Simulation summary

At the PBEsol on HSE06 geometries level, Ta on Zr's site next to Y on Zr's site in monoclinic ZrO2 [P21/c] (charge -1, spin 1/2, about C1 symmetry, nucleus: Zr with 7 O at 2.01 to 2.31 Å, 3.93 Å from the atom with the most spin) (remark: hardly checked against measurements for such a metal; the isotropic part lacks core polarization) shows a ⁹¹Zr dipolar hyperfine term T (A∥ = a_iso + 2T) of 1.70 MHz.